Computed values

MgCd4Se2Te3 (R3m) by PET-MAD-S 1.6 (machine-learned potential) -> C44 11.75 GPa, Voigt-Reuss-Hill Poisson ratio ν_VRH 0.345, aggregate compressional wave velocity V_P 3.355 km/s, polycrystalline transverse sound velocity 1.631 km/s, Debye characteristic temperature from elastic data 171.3 K
Mg2HgZnSe3S (Cm) by PBEsol -> mean atomic volume 24.9 A^3/atom
Sc2Ga3AlN6(100) (C2/m), 13.6 Å thin film by HSE06 -> mean nearest-neighbor separation 2.045 Å, extent of the slab's atomic coordinates along the surface normal 11.99 Å, shortest interatomic distance d_min 1.979 Å
TaWC (P-3m1), neutral Ta vacancy (site 1 of 2), 48-atom cell, from the pure elements by PBEsol -> energy of formation 4.71 eV
Nb8CN3 (P-3m1) by r2SCAN -> lattice constant a 3.129 Å, cell length c 19.52 Å
Hg2SeTe(110) (Pmn2_1), 12.0 Å thin film by HSE06 -> ionization energy 5.86 eV
Ca4In2O(001) (I4_1/amd), 13.7 Å thin film by r2SCAN -> electronic DOS in a window of about ±0.2 eV centered on the Fermi energy 0.681 states/eV per atom
TiPSe (Immm) by HSE06 -> electronic DOS in a window of about ±0.2 eV centered on the Fermi energy 0.134 states/eV per atom
CoPtNi6 (P-6m2) by r2SCAN -> electronic DOS in a window of about ±0.4 eV centered on the Fermi energy 1.296 states/eV per atom, spin polarisation near the Fermi level -75.98 %, maximum site-projected spin moment 2.096 μ_B
In7NP6 (Imm2) by HSE12 -> calculated largest E_g near the Fermi energy 0.706 eV, calculated electronic gap between occupied and empty levels 0.706 eV
In5GaTeSe5, neutral Te-on-Se antisite (site 2 of 5) in a sheet, 36-atom cell by HSE06 -> ionization energy 6.17 eV
Hf2Ni2Ga (P4/mbm) by PBEsol -> lowest optical phonon frequency at Γ (imaginary shown as negative) 76.35 1/cm
KCrSeTe (R3m), neutral interstitial hydrogen atom, 28-atom host supercell by r2SCAN -> maximum host-atom displacement 0.259 Å
Zr4C3P (P6_3/mmc), neutral carbon vacancy defect (site 1 of 2), 48-atom host supercell by r2SCAN -> electronic DOS in a window of about ±0.4 eV centered on the Fermi energy 0.236 states/eV per atom
Sr3BeN2O (P4/mmm) by HSE06 -> calculated largest E_g near the Fermi energy 2.041 eV, calculated electronic gap between occupied and empty levels 2.041 eV
Pt6Zn8Al(10-11) (R-3), 11.7 Å thin film by HSE06 -> calculated electronic band gap 0.00 eV
Ga3SeS2, sheet by LDA -> calculated largest E_g near the Fermi energy 1.957 eV, calculated electronic gap between occupied and empty levels 1.957 eV
SrCuZnGe2, (100) film, about 9 Å thick (on the ordered crystal's own axes) by mBEEF -> vacuum work function 3.96 eV
NbV2Mo (P4/mmm), neutral niobium on the molybdenum site, 32-atom supercell, elemental reference states by PBEsol -> energy of formation 0.43 eV
L21 ZrCu2In(110), 9.0 Å thin film by r2SCAN -> vacuum work function 4.53 eV
Ca2AuGa (Amm2) by PET-OMAD-S (machine-learned potential) -> lowest optical phonon frequency at Γ (imaginary shown as negative) 95.24 1/cm
ScInS2, (11-20)-oriented film, ~7 Å thick, indexed on the ordered crystal's axes by r2SCAN -> calculated minimum direct band gap 1.359 eV
TiCoPdGa (F-43m), mercury substitutional on gallium, sublattice concentration 1/8 by r2SCAN-L (remark: doubtful: the cells may be in different spin or electronic states, so their differences needn't come from the stated change) -> total magnetization of the cell 13.67 μ_B
β-Gd2Mo3O12 (P-42_1m), nitrogen substitutional on oxygen (site 3 of 4), sublattice concentration 1/24 by r2SCAN -> calculated largest E_g near the Fermi energy 2.186 eV, calculated electronic gap between occupied and empty levels 1.152 eV